Computed values

CsRhPdSb2 (I-4m2) by r2SCAN+rVV10 => formation energy from the elements -0.48 eV per atom
In2ZnS4 (No. 82), (100) slab by the study of adsorption in HSE06 (starting from r2SCAN+rVV10's structures) => E_ads(H) from HSE06 0.09 eV
AlZn2LiS4 (No. 7), (010) slab by r2SCAN meta-GGA => ionization potential (IP) 6.33 eV
MnCoTe2 (No. 164) by r2SCAN meta-GGA => G-modulus 31 GPa, modulus of elasticity 82 GPa
Sr3SiO5 (No. 130) by an estimate of Ce³⁺'s light (r2SCAN+U ΔSCF and a learned potential's force constants, scaled to measurement) => estimated Eem (Ce³⁺, 5d→4f) 2.57 eV
Mo2Nb9C9 (No. 2), (130) slab by r2SCAN meta-GGA => surface energy 1.79 J/m^2
In4IrRh3 (No. 229) by r2SCAN+rVV10 => average volume per atom 16.4 Å^3/atom
Ba4Cu3O8 (No. 63) by r2SCAN+U+rVV10 => G-modulus 36 GPa, modulus of elasticity 95 GPa